formula & symmetry & method & density of states within about 0.4 eV of the Fermi level [states/eV per atom] \\
\hline
Ba3Sr3SnPb2Ge3 & C2 & r²SCAN+rVV10+SOC & 0.373 \\